formula, symmetry, system, functional, remark, result
AlB2-type plutonium diboride, -, "C replacing B (C_B), 1/24 substitution", PBEsol, not the ground state, density of states within about 0.4 eV of the Fermi level 1.556 states/eV per atom; spin polarisation near the Fermi level 66.83 %; net spin moment of the cell 46.15 μB; largest spin moment on one atom 3.620 μB
(10-10)-oriented rhombohedral SrMg2Ag2Sn2 surface, #166, t_film = 4.1 Å, r2SCAN, -, surface energy 0.8 J/m2
hexagonal Ti2Si3, #194, "W replacing Ti (W_Ti), 1/16 substitution", PET-OMat-S (machine-learned potential), -, substitution energy 1.1 eV
(11-20)-oriented rhombohedral GeSi3C surface, #166, t_film = 7.2 Å, r2SCAN, -, mean distance to the nearest neighbour 2.085 Å; distance between the film's outermost nuclei 6.430 Å; shortest distance between two atoms 1.334 Å
cubic NbFe3, #221, -, PBEsol, -, net moment 0.7 μB/atom
rhombohedral SrLaAsSe, #160, -, HSE06, -, theoretical widest gap near the Fermi level 1.419 eV; theoretical gap between filled and empty levels 1.419 eV
tetragonal ScPd5Ag2, #139, -, r2SCAN+D3(BJ), -, volume 16 Å³/atom
(1 0 0)-oriented tetragonal BeAg2SnSe4 surface, #82, t_film = 11.8 Å, r2SCAN+rVV10, "doubtful: the k-mesh, or the interpolation on it, may be too coarse", work function 5.5 eV
(1 1 0)-oriented tetragonal Ti3Co2 surface, #123, t_film = 4.2 Å, r2SCAN+rVV10, doubtful: it includes the strain energy of another functional's geometry, surface energy 2.3 J/m2
orthorhombic silver tricyanomethanide (AgC4N3), #46, "Hg replacing Ag (Hg_Ag), 1/4 substitution", r2SCAN+D3(BJ), doubtful, lattice constant b 9.979 Å
SrCu2SiS4, I-42m, "(100) surface, 9.2 Å film", HSE03, -, electron affinity 3.3 eV
orthorhombic CsKCdPb, #40, "Ga replacing Pb (Ga_Pb), 1/8 substitution", HSE06, doubtful, theoretical widest gap near the Fermi level 0.397 eV; theoretical gap between filled and empty levels 0.397 eV